We ran HSE06 on the (001) surface of SrMoO4 (space group P21/c) (7.0 Å film) and found that its ionization potential is 8.28 eV.